Simulation summary

compound; space group; system; functional; result
La2IrGa10; No. 139; 193Ir nuclear gamma resonance (NGR) spectrum; r²SCAN; Ir isomer shift δ (vs. Ir metal) -0.02 mm/s
CsIrZnH6; No. 149; 193Ir nuclear gamma resonance (NGR) spectrum; r²SCAN; Ir isomer shift δ (vs. Ir metal) 0.19 mm/s
Zr6IrZn; No. 148; 193Ir nuclear gamma resonance (NGR) spectrum; r²SCAN; Ir isomer shift δ (vs. Ir metal) 1.70 mm/s
Ir2B; No. 194; 193Ir nuclear gamma resonance (NGR) spectrum; r²SCAN; Ir isomer shift δ (vs. Ir metal) -0.36 mm/s
ScRhIrIn; No. 216; 193Ir nuclear gamma resonance (NGR) spectrum; r²SCAN; "Ir isomer shift δ (vs. Ir metal) -0.44 mm/s; Ir Mössbauer ΔEQ 0.00 mm/s"
Sr2RuIrIn4; No. 38; 193Ir nuclear gamma resonance (NGR) spectrum; r²SCAN; Ir isomer shift δ (vs. Ir metal) 0.31 mm/s
SrIrZnSn; No. 160; 193Ir nuclear gamma resonance (NGR) spectrum; r²SCAN; Ir isomer shift δ (vs. Ir metal) 0.29 mm/s
YCoIr2Ga4; No. 166; 193Ir nuclear gamma resonance (NGR) spectrum; r²SCAN; Ir isomer shift δ (vs. Ir metal) -0.04 mm/s